compound; space group; case; theory; remark; specific surface energy [J m⁻²]
N (nitrogen); P4_2/mnm, tetragonal; (2 1 0) facet; r²SCAN+rVV10; -; 0.05
AuSb (0001); P6_3/mmc, hexagonal; -; r2SCAN; -; 0.35
TmSc(BO3)2 (10-14); R-3, rhombohedral; -; r2SCAN; -; 0.98
HfZn3; P63/mmc; (10-10) surface; r²SCAN+rVV10; -; 1.51
Zr2Fe3Si (10-12); P6_3/mmc, hexagonal; -; r2SCAN; -; 2.38
Y3InTe2 (0 1 0); Immm, orthorhombic; -; r²SCAN+rVV10; -; 0.73
K4NaTa5O15; Pmm2; (051) surface; r2SCAN; may be polar; 1.38
Ti5CoSb2 (1 1 0); I4/mcm, tetragonal; -; r2SCAN; -; 1.21
Ti5Sn3 (10-11); P6_3/mcm, hexagonal; -; r2SCAN; perhaps lowered by a distortion; 1.67
SnVO4 (1 0 0); I4_1md, tetragonal; -; r2SCAN; -; 0.66
NaHgIn; P-6m2; (11-22) surface; r2SCAN; -; 0.43
LiSO3Cl; C2/m; (001) surface; r2SCAN; -; 0.03